r²SCAN gives diffusion of interstitial rhodium in Ta$_2$AlC (P6$_3$/mmc) a Rh magnetic moment at the saddle point of 0 μB, a relaxation volume at the saddle point of 13.1 Å³, a d$_{min}$(Rh-Al) at the TS of 2.27 Å and a d$_{min}$(Rh-Ta) at the TS of 2.54 Å.